Simulation summary

Neutral O at an interstitial site (O_i) in monoclinic Cu1 Rh3 (space group C2/m) (Cu-rich case, periodic cell with 32 atoms) was studied in hybrid DFT (HSE06) (remark: doubtful: it includes the strain energy of another functional's geometry), where its energy of formation equals 0.97 eV.
Within HSE12+SOC, rhombohedral Ca1 Ir1 La2 (space group R-3m) is found to have a density of states within about 0.2 eV of the Fermi energy of 0.786 states/eV per atom and a mean carrier speed at the Fermi energy of 3.974 10⁵ m/s.
Br incorporated on the Cl sublattice (Br_Cl) in orthorhombic Ag2 Cl1 F2 (space group Fddd) (1 out of 6) was studied in SevenNet-l3i5 (machine-learned potential), where its substitution energy equals 0.03 eV.
The neutral Y vacancy (V_Y) in hexagonal Bi1 Cu1 Ge1 Y2 (space group P6_3/mmc) (30-site supercell, all Δμ = 0 relative to the elemental phases) was studied in hybrid DFT (HSE06) (remark: doubtful: it includes the strain energy of another functional's geometry), where its energy of formation equals 4.53 eV.
Within N12-SX, trigonal Ag2 Ca1 S2 (space group P-3m1) is found to have a computed bandgap energy of 1.87 eV.
In incorporated on the Zn sublattice (In_Zn) in tetragonal Au1 Cu4 Zn4 (space group I4/mmm) (1 out of 12) was studied in DFT (r2SCAN), where its density of states within about 0.4 eV of the Fermi energy equals 0.263 states/eV per atom.
Within r2SCAN+rVV10, the (100) surface of WMoC2 (space group Imm2) (7.2 Å film) is found to have a surface energy γ of 4.17 J/m^2.
Within BEEF-vdW, trigonal Cu1 In1 La1 (space group P31m) is found to have a density of states within about 0.4 eV of the Fermi energy of 0.697 states/eV per atom.
Within MACE-MPA-0 (machine-learned potential), rhombohedral C7 Nb2 Ta5 (space group R-3m) is found to have a bulk modulus K of 369 GPa.
tetragonal P2 Ru2 Tb1 (space group I4/mmm) was studied in DFT (r2SCAN), where its density of states within about 0.2 eV of the Fermi energy equals 0.535 states/eV per atom, its near-EF spin polarization equals -34.32 % and its maximum spin magnetic moment on a single atom equals 5.983 μ_B.
Pb incorporated on the Cu sublattice (Pb_Cu) in orthorhombic Cu2ZnGeS4 (1 out of 8) was studied in PBEsol+D3(BJ) (remark: doubtful: it includes the strain energy of another functional's geometry), where its substitution energy equals 1.86 eV.
Se incorporated on the As sublattice (Se_As) (next to 2 Cu and 2 Ge) in monoclinic As3 Cu1 Ge2 (space group Cm) (1 out of 15) was studied in DFT-PBEsol, where its density of states within about 0.4 eV of the Fermi energy equals 0.193 states/eV per atom.
a rhombohedral Pd3 Sn4(10-11) slab (space group R-3m) (7.3 Å thin film) was studied in DFT-PBEsol (remark: doubtful), where its density of states within about 0.2 eV of the Fermi energy equals 0.426 states/eV per atom.
The (100) surface of GaAl2PSb2 (space group Imm2) (6.3 Å film) was studied in hybrid DFT (HSE06), where its computed bandgap energy equals 0.77 eV.
Within DFT-PBEsol, orthorhombic In1 Mg5 (space group Amm2) is found to have a formation energy per atom of -0.05 eV per atom.
Within HSEsol, the (11-20) surface of CdTiTeO6 (space group P312) (5.2 Å film) is found to have an electron affinity (EA) of 5.07 eV.
Within rev-vdW-DF2, a thin (010)-oriented layer of Hf2 In3 Zr1 (approximately 13 Å in thickness, {110}-oriented with respect to the parent tetragonal axes) is found to have a work function of 4.12 eV.
Dy incorporated on the Y sublattice (Dy_Y) in rhombohedral Ir1 O12 Y6 (space group R-3) (1 out of 12) was studied in DFT (r2SCAN), where its computed maximum gap around the Fermi energy equals 0.705 eV and its computed HOMO-LUMO energy gap ΔEHL equals 0.142 eV.
P incorporated on the N sublattice (P_N) in orthorhombic Ge2 N2 O1 (space group Cmc2_1) (doped with 12.5% phosphorus) was studied in hybrid DFT (HSE06), where its lattice parameter a equals 9.408 Å, its b equals 5.846 Å, its cell parameter along the c axis equals 5.236 Å, its doped-site bond distance d_avg, averaged over the 3 nearest neighbours equals 2.242 Å and its relative variation of the volume per atom equals 3.510 %.
Within DFT (r2SCAN), an orthorhombic Br1 F1 O1 Sn2(110) slab (space group Cmme) (5.1 Å thin film) is found to have a computed bandgap energy of 2.96 eV.
The (001) surface plane of weissbergite (TlSbS2) (space group P-1) (11.2 Å thin film) was studied in hybrid DFT (HSE06), where its mean distance to the closest neighbouring atom equals 2.564 Å, its slab thickness between the outermost nuclei equals 9.446 Å and its minimum nearest-neighbour distance equals 2.359 Å.
Neutral antisite Ga on the Mo sublattice (Ga_Mo) (site 3 of 3) in trigonal C2 Ga2 Mo3 Ti1 (space group P3m1) (32-site supercell, all Δμ = 0 relative to the elemental phases) was studied in r2SCAN+SOC (remark: doubtful: it includes the strain energy of another functional's geometry), where its energy of formation equals 2.44 eV.
Within hybrid DFT (HSE06), the neutral Pt vacancy (V_Pt) in trigonal Bi2 Pt1 (space group P-3m1) (Bi-rich case, periodic cell with 27 atoms) (remark: doubtful: it includes the strain energy of another functional's geometry) is found to have an energy of formation of 0.51 eV.
monoclinic ordered Zr3Mo0.5W0.5N6 (space group Cm) was studied in PET-OMat-S (machine-learned potential), where its mean atomic volume equals 12.6 Å³ per atom.